According to r2SCAN+rVV10, initially bare m-HfO2(-111) after substitution of 3.1 O/nm² by 2 F per O removed (in-plane supercell area: 1.31 nm2) has a highest occupied level of the slab (relative to vacuum) of -7.39 eV and a lowest unoccupied level of the slab (relative to vacuum) of -2.94 eV.
According to HSE06 (relaxed in HSE06), V_O defect in amorphous In-Ga-Zn oxide, In/Ga/Zn = 10/1/1 (number of atoms: 177, sample index: 5) (remark: a learned potential made the glass; not checked against measurements) has a long-range migration barrier from the deepest site (charge +2) of 1.28 eV.
According to LAK on r2SCAN geometries, an In atom (bonded to 6 O; 3.43 Å from the defect) at an O vacancy (charge +2; the missing O was bonded to 3 In; nearest metals In at 2.2 Å, In at 2.2 Å, In at 2.7 Å, In at 3.4 Å and In at 3.6 Å) in amorphous In-Ga-Zn oxide (In:Ga:Zn = 3:1:1) (remark: such values missed their lab check, which had only other elements; a learned potential made the glass; includes a lasting rearrangement of the glass) has a quadrupole coupling C_Q of ¹¹⁵In of 164 MHz.
At the HSE06 (partly with r2SCAN force constants) + T-matrix and Boltzmann transport level, a Li substitutional on Si (LiSi) in 4H-SiC (P63mc) (4H, Si(k) site, neutral charge state, 3 unpaired electrons, direction-averaged) (remark: the same calculation in r2SCAN missed its lab check; leaves out scattering by the defect's spin or reorientation; the change in the bonds probably reaches beyond the atoms calculated; rough, as it's largely extrapolated to long waves; from a small supercell, whose images affect the defect strongly) shows a lattice thermal conductivity at 300 K (1e21 defects/cm³) of 68.8 W/(m K).
According to optB88-vdW//rev-vdW-DF2, dissociation of adsorbed SiH3 into SiH2* and H* on Si-terminated C54 TiSi2(111) (remark: the same calculation in rev-vdW-DF2 missed its lab check) has an activation barrier from the adsorbed reactant of 0.23 eV.
According to GGA-PBEsol, P21/c-phase Hf0.5Zr0.5O2 with 12.5% of cation sites Y, 6.25% of cation sites Ce and 3.12% of O sites vacant to compensate charge (cell and ions relaxed to zero stress, single Hf13Zr13Y4Ce2O62 SQS cell) (remark: the monoclinic phase is strongly distorted) has a shortest edge of the pseudocubic cell of 5.194 Å, a middle edge of the pseudocubic cell of 5.200 Å and a longest edge of the pseudocubic cell of 5.351 Å.
According to r2SCAN molecular dynamics, the recoil ejection of H from the surface of α-quartz SiO2(10-10) with 7.6 vicinal silanols per nm² (single recoil event of 7.694 eV, outermost H knocked outward at 0° to the surface normal, 1 H-O bond to the substrate, 1.31 nm² supercell at 0 K) has a gain in potential energy (at 1.42 fs) of 0.73 eV, a gain in potential energy (at 3 fs) of 2.83 eV, a gain in potential energy (at 4.98 fs) of 4.71 eV, a gain in potential energy (at 8.35 fs) of 5.43 eV and a gain in potential energy (at 13.93 fs) of 5.72 eV.
According to HSE06 on r2SCAN geometries, an O atom (neighbours Ga at 1.81 Å (which has 3 O), Ga at 1.96 Å (5 O), In at 2.19 Å (5 O); 3.11 Å from the defect) at an O vacancy (charge +1; the missing O was bonded to 1 In and 2 Ga; nearest metals Ga at 1.8 Å, Ga at 1.9 Å, In at 2.3 Å, In at 3.5 Å and Ga at 3.6 Å) in amorphous In-Ga oxide (In:Ga = 1:1) (remark: a learned potential made the glass; this form is never the stable one in HSE06) has a net s spin on the atom (in its PAW sphere) of 0.004 electrons and a net p spin on the atom (in its PAW sphere) of 0.045 electrons.
According to r²SCAN, an O atom (bonded to 2 In and 1 Ga; 3.74 Å from the defect) at an O vacancy holding one H (charge +1; as H on metal; the missing O was bonded to 1 In and 3 Zn; nearest metals Zn at 1.9 Å, Zn at 2.3 Å, In at 2.6 Å, Zn at 2.9 Å and Ga at 3.2 Å) in a-InGaZnO4 (cooling rate 270 K/ps) (remark: such values missed their lab check; a learned potential made the glass; includes a lasting rearrangement of the glass) has a quadrupole coupling C_Q of ¹⁷O of 4.31 MHz and a field-gradient asymmetry η of 0.57.
According to HSE, a lattice vacancy (VSi) in diamond cubic Si (ground-state structure at each charge state q) (remark: the spin is unsure) has a relaxation volume (charge 0) of -23.4 Å³, a slope of the formation energy with tensile biaxial strain in the (001) plane (charge 0, minimum over orientations) of 57 meV/%, a slope of the formation energy with tensile biaxial strain in the (001) plane (charge 0, maximum over orientations) of 425 meV/%, a slope of the formation energy with tensile strain under uniaxial stress along [110] (charge 0, minimum over orientations) of 27 meV/% and a slope of the formation energy with tensile strain under uniaxial stress along [110] (charge 0, maximum over orientations) of 199 meV/%.
According to optB88-vdW//rev-vdW-DF2, CH2NC adsorbed on Ni/Si-terminated NiSi(010) (axes b < a < c) (remark: the same calculation in rev-vdW-DF2 missed its lab check) has a formation energy (against CH4(g), NH3(g) and H2(g)) of 2.66 eV.
According to HSE06-D3(BJ)//r2SCAN+rVV10, the reaction O-[C3H9Si]* + Mo(NtBu)2(NMe2)2 → O-Mo(NtBu)2(NMe2)* + [C3H9Si]NMe2 (Mo(NtBu)2(NMe2)2 = bis(tert-butylimido)bis(dimethylamido)molybdenum) at a full inhibitor layer of (dimethylamino)trimethylsilane (bound by SiMe3(NMe2) + H* → SiC3H9* + C2H7N; 2.7 per nm²), less one molecule per cell, on non-crystalline Al2O3 with 7.2 surface OH groups per square nanometer (1.11 nm² periodic slab model) (remark: not checked against measurements; one patch of a glass that a learned potential made; the slab has a lower form) has a transition-state energy (relative to the separated reactants) of 0.55 eV, a reaction energy (from the separated reactants to the adsorbed products) of 0.10 eV and a reaction energy (from the separated reactants to the separated products) of -0.12 eV.